First-principles data

According to Stillinger-Weber (force field), Cd4 S2 Se1 Te1 in Cm, No. 8 has a polycrystalline shear modulus in the Voigt-Reuss-Hill approximation of 31.14 GPa, a VRH-averaged elastic modulus E of 78.29 GPa, a Hill-averaged Poisson ratio of 0.257, a v<sub>L</sub> (polycrystal) of 4.197 km s⁻¹, a polycrystalline transverse sound velocity of 2.400 km s⁻¹ and a Debye temperature from elastic constants of 262.6 K. According to PBEsol, the magnesium aluminum bismuth oxide Mg<sub>2</sub>AlBiO<sub>6</sub> in R3, No. 146 has a polycrystalline shear modulus in the Voigt-Reuss-Hill approximation of 91.42 GPa, a VRH-averaged elastic modulus E of 230.8 GPa, a C<sub>11</sub> of 295.7 GPa, a C<sub>12</sub> of 110.5 GPa and a C<sub>13</sub> of 94.21 GPa. At the EAM (force field) level, Ta3WNi2 in Fmm2 shows a polycrystalline shear modulus in the Voigt-Reuss-Hill approximation of 72.86 GPa, a VRH-averaged elastic modulus E of 194.5 GPa, a Γ-point frequency of the computational cell's topmost phonon branch of 310.8 cm-1, a formation energy referenced to the I4/mcm phases of W<sub>2</sub>Ni and Ta<sub>2</sub>Ni of -14.78 meV/atom, a Hill-averaged Poisson ratio of 0.335 and a v<sub>L</sub> (polycrystal) of 4.347 km s⁻¹. At the PET-OMAD-S (machine-learned potential) level, Ca1 N1 Nb1 O2 in P4mm, No. 99 shows a polycrystalline shear modulus in the Voigt-Reuss-Hill approximation of 45.86 GPa, a VRH-averaged elastic modulus E of 119.8 GPa, a C<sub>11</sub> of 240.0 GPa, a C<sub>12</sub> of 67.58 GPa, a C<sub>13</sub> of 87.29 GPa and a C<sub>33</sub> of 89.38 GPa. According to PET-OMAD-S (machine-learned potential), Al2 S1 Te2 in Imm2, No. 44 has a polycrystalline shear modulus in the Voigt-Reuss-Hill approximation of 17.79 GPa, a VRH-averaged elastic modulus E of 43.10 GPa, a Hill-averaged Poisson ratio of 0.211, a v<sub>L</sub> (polycrystal) of 3.474 km s⁻¹, a polycrystalline transverse sound velocity of 2.103 km s⁻¹ and a Debye temperature from elastic constants of 227.4 K. According to PBEsol, Ag2 B1 Ga1 O4 in I-4, No. 82 has a polycrystalline shear modulus in the Voigt-Reuss-Hill approximation of 24.38 GPa, a VRH-averaged elastic modulus E of 69.45 GPa, a C<sub>11</sub> of 204.2 GPa, a C<sub>12</sub> of 137.0 GPa and a C<sub>13</sub> of 135.1 GPa. According to PET-OMat-S (machine-learned potential), Al6BAs7 in R3m has a polycrystalline shear modulus in the Voigt-Reuss-Hill approximation of 41.03 GPa, a VRH-averaged elastic modulus E of 103.3 GPa, a C<sub>11</sub> of 127.6 GPa, a C<sub>12</sub> of 44.68 GPa, a C<sub>13</sub> of 35.99 GPa and a C<sub>33</sub> of 153.8 GPa. According to PET-OMAD-S (machine-learned potential), the Cd-Ag-Pt-In compound CdAgPt<sub>2</sub>In<sub>2</sub> in P-4m2, No. 115 has a polycrystalline shear modulus in the Voigt-Reuss-Hill approximation of 10.72 GPa, a VRH-averaged elastic modulus E of 31.06 GPa, a C<sub>11</sub> of 116.1 GPa, a C<sub>12</sub> of 95.21 GPa, a C<sub>13</sub> of 94.85 GPa and a C<sub>33</sub> of 116.2 GPa. According to PET-OMat-S (machine-learned potential), the sodium molybdenum chloride NaMoCl<sub>6</sub> in R-3, No. 148 has a polycrystalline shear modulus in the Voigt-Reuss-Hill approximation of 5.07 GPa, a VRH-averaged elastic modulus E of 12.55 GPa, a C<sub>11</sub> of 13.66 GPa, a C<sub>12</sub> of 3.13 GPa, a C<sub>13</sub> of 5.39 GPa and a C<sub>33</sub> of 17.75 GPa. At the PBEsol level, Ba2 Hf1 S2 Se2 in I4/mmm, No. 139 shows a polycrystalline shear modulus in the Voigt-Reuss-Hill approximation of 30.49 GPa, a VRH-averaged elastic modulus E of 78.09 GPa, a C<sub>11</sub> of 132.1 GPa, a C<sub>12</sub> of 30.50 GPa and a C<sub>13</sub> of 26.33 GPa. At the PET-MAD-S 1.6 (machine-learned potential) level, In4SSe5 in C2/m shows a polycrystalline shear modulus in the Voigt-Reuss-Hill approximation of 23.64 GPa, a VRH-averaged elastic modulus E of 60.24 GPa, a Hill-averaged Poisson ratio of 0.274, a v<sub>L</sub> (polycrystal) of 3.632 km s⁻¹, a polycrystalline transverse sound velocity of 2.026 km s⁻¹ and a Debye temperature from elastic constants of 228.0 K. At the PET-MAD-S 1.6 (machine-learned potential) level, B1 Ga1 In1 Sb3 in Cm, No. 8 shows a polycrystalline shear modulus in the Voigt-Reuss-Hill approximation of 34.39 GPa, a VRH-averaged elastic modulus E of 86.00 GPa, a Hill-averaged Poisson ratio of 0.250, an empirically estimated Vickers hardness of 5.193 GPa, a v<sub>L</sub> (polycrystal) of 4.195 km s⁻¹ and a polycrystalline transverse sound velocity of 2.421 km s⁻¹. According to PBEsol, Ba2InO4 in I4/mmm has a polycrystalline shear modulus in the Voigt-Reuss-Hill approximation of 43.64 GPa, a VRH-averaged elastic modulus E of 113.4 GPa, a C<sub>11</sub> of 158.4 GPa, a C<sub>12</sub> of 53.74 GPa, a C<sub>13</sub> of 63.57 GPa and a C<sub>33</sub> of 172.5 GPa. According to PET-OMAD-S (machine-learned potential), Ge8 Pb1 Si3 in P3m1, No. 156 has a polycrystalline shear modulus in the Voigt-Reuss-Hill approximation of 35.96 GPa, a VRH-averaged elastic modulus E of 90.57 GPa, a C<sub>11</sub> of 112.8 GPa, a C<sub>12</sub> of 40.30 GPa, a C<sub>13</sub> of 29.94 GPa and a C<sub>33</sub> of 138.9 GPa. According to LDA, the rubidium silver thallium iodide Rb<sub>2</sub>AgTlI<sub>4</sub> in P2/m, No. 10 has a polycrystalline shear modulus in the Voigt-Reuss-Hill approximation of 7.14 GPa, a VRH-averaged elastic modulus E of 19.19 GPa, a Hill-averaged Poisson ratio of 0.344, a v<sub>L</sub> (polycrystal) of 2.350 km s⁻¹ and a polycrystalline transverse sound velocity of 1.146 km s⁻¹. According to SevenNet-l3i5 (machine-learned potential), K1 Li2 O3 P1 S1 in Cm, No. 8 has a polycrystalline shear modulus in the Voigt-Reuss-Hill approximation of 15.47 GPa, a VRH-averaged elastic modulus E of 38.91 GPa, a Hill-averaged Poisson ratio of 0.258, a v<sub>L</sub> (polycrystal) of 4.527 km s⁻¹, a polycrystalline transverse sound velocity of 2.587 km s⁻¹ and a Debye temperature from elastic constants of 349.1 K.